DFT results

1. amorphous InGaZnO4 of low density (5.24 g/cm³), O atom (bonded to 1 In and 2 Ga at 1.83 to 2.28 Å), defect-free, quenched sample 7: DFT-r2SCAN (remark: such values missed their lab check; a learned potential made the glass) ¹⁷O C_Q -4.44 MHz, EFG asymmetry parameter η 0.73
2. In-Ga-Zn oxide (amorphous, 2:1:1 metal atomic ratio), O atom (bonded to 2 In and 1 Ga at 1.83 to 2.15 Å), defect-free, quenched sample 6: LAK on r²SCAN geometries (remark: such values missed their lab check; a learned potential made the glass) ¹⁷O C_Q 3.73 MHz
3. In-Ga-Zn oxide (amorphous, 4:1:1 metal atomic ratio), O atom (bonded to 2 In and 2 Ga; 3.10 Å from the defect) at interstitial H (charge -1; as a hydroxyl; nearest metals In at 2.4 Å, In at 2.5 Å, In at 2.8 Å, In at 2.9 Å and In at 2.9 Å): LAK on r²SCAN geometries (remark: such values missed their lab check; a learned potential made the glass; it may ionize in a larger cell; metals trap two of the electrons, and in HSE06 such forms are almost never as stable as charge +1; includes a lasting rearrangement of the glass) ¹⁷O C_Q -1.63 MHz
4. amorphous Ga-Zn oxide (Ga:Zn = 1:1), O atom (neighbours Ga at 1.88 Å (which has 3 O), Ga at 1.92 Å (5 O), Zn at 1.99 Å (4 O); 1.79 Å from the defect) at an O vacancy holding one H (charge -1; as H on metal; the missing O was bonded to 2 Ga and 2 Zn; nearest metals Ga at 1.3 Å, Zn at 1.8 Å, Zn at 2.1 Å, Zn at 3.2 Å and Zn at 3.4 Å): LAK on r²SCAN geometries (remark: such values missed their lab check; a learned potential made the glass; metals trap two of the electrons, and in HSE06 such forms are almost never as stable as charge +1; the sign means little, as η is near 1) ¹⁷O C_Q 4.11 MHz, EFG asymmetry parameter η 0.93